Within HSE06, K2NbO3F (No. 107) is found to have a calculated E_gap of 3.06 eV.
Within HSE06, Mg2Zn5Te7 (No. 119) is found to have a calculated E_gap of 2.39 eV.
Tl2Cd3Te4 (No. 72) was studied in HSE06, where its calculated E_gap equals 1.06 eV.
Within DD-r2SCANH, ScAl(OH)6 (No. 148) is found to have a calculated E_gap of 9.34 eV.
Within HSE06, KSrTaO4 (P1) is found to have a calculated E_gap of 5.27 eV.
Within HSEsol, Ba5Ta4S15 (No. 15) is found to have a calculated E_gap of 1.49 eV.
HgAu2S2 (No. 12) was studied in DD-r2SCANH with spin-orbit coupling, where its calculated E_gap equals 2.21 eV.
KBaP (No. 216) was studied in HSE06, where its calculated E_gap equals 1.80 eV.
Lu3Hf4Nb3O20 (No. 15) was studied in r2SCANh, where its calculated E_gap equals 5.08 eV.
Within GW (G0W0@r2SCAN), Rb2PdH2 (No. 139) (start: r²SCAN) is found to have a calculated E_gap of 2.32 eV.
Within r2SCAN+rVV10, BaThAs2 (No. 166) is found to have a calculated E_gap of 0.54 eV.
IrSiS3 (No. 148) was studied in HSE06, where its calculated E_gap equals 1.89 eV.
RbFeCrSe2 (No. 119) was studied in r2SCAN, where its calculated E_gap equals 0.00 eV.
Cs2Ba3GeCl4 (Immm) was studied in HSEsol, where its calculated E_gap equals 0.44 eV.
Cs2Ba2U2O9 (P-3m1) was studied in HSE06, where its calculated E_gap equals 3.70 eV.
Within r2SCAN, MnNi4In (P63mc) is found to have a calculated E_gap of 0.00 eV.
La2Ac3Sb3As (No. 193) was studied in r2SCAN, where its calculated E_gap equals 0.00 eV.
Ra3(O2)F4 (No. 12) (start: r²SCAN) was studied in GW (G0W0@r2SCAN), where its calculated E_gap equals 5.66 eV.
CrO2(OH) (No. 1) was studied in HSE06, where its calculated E_gap equals 3.03 eV.
Lu3NS3 (P63/m) was studied in HSE06, where its calculated E_gap equals 2.45 eV.
Within HSE06+D3, TiSeS (P3m1) is found to have a calculated E_gap of 0.00 eV.
Within HSE06, AgScTi2Se6 (No. 162) is found to have a calculated E_gap of 0.46 eV.
Within HSE06, Cs2CdV2O6Cl2 (No. 8) is found to have a calculated E_gap of 4.18 eV.
TlNbO3 (No. 46) was studied in an optimally tuned hybrid with spin-orbit coupling, where its calculated E_gap equals 1.78 eV.